Q: What does PW91 give for cubic CuCs$_{2}$F$_{6}$ (Fm-3m) ((001) biaxial strain, ε = -3%)?
A: The largest spin moment on one atom is 0.433 μB, the energy relative to the unstrained cell is 0.719 meV/atom and the mean in-plane stress, positive in tension is -0.579 GPa.

Q: What does MACE-MPA-0 (machine-learned potential) give for ZnTiMoO6 (Cm) (remark: without LO-TO splitting)?
A: The top optical phonon is 887 cm⁻¹.